Simulation summary

Crystal, Space group, Method, Result
RhPSe, P213, r²SCAN, E_f -0.7 eV per atom
orthorhombic NbTcP, "Pnma, No. 62", r²SCAN, bare plasma frequency ω_pl 3.17 eV; r.m.s. Fermi speed 2.91 ×10⁵ m/s; electrical resistivity times electron MFP 15.5 ×10⁻¹⁶ Ω m²; smallest principal plasma frequency 2.76 eV; max. plasma freq. 3.55 eV; electrical resistivity times electron mean free path (ρ·λ) for transport along the best axis 13.0 ×10⁻¹⁶ Ω m²
tetragonal Y2MgRh5B2, "P4/mbm, No. 127", r²SCAN, average Bader charge of Y 1.69 e; average Bader charge of Mg 1.56 e; average Bader charge of Rh -0.93 e; average Bader charge of B -0.14 e
trigonal NaAgTc2O8, "P-3m1, No. 164", HSE, calculated smallest direct gap 3.50 eV; calculated SOC-corrected band gap 3.35 eV